compound & space group & system & functional & remark & formation enthalpy [eV/atom] \\
\hline
C5Si4Ta & P3m1 & - & GGA-PBE & - & -0.11 \\
Au4InSn & C2 & - & DFT-LDA & doubtful: it includes the strain energy of another functional's geometry & -0.09 \\
stannite-type Cu2HgSiTe4 & - & - & PW91 & - & -0.13 \\
InVC2 & P3m1 & P3m1 order with 10% unlike pairs & SevenNet-l3i5 (machine-learned potential) & doubtful: a label or description may not fit the structure that was computed & 0.64 \\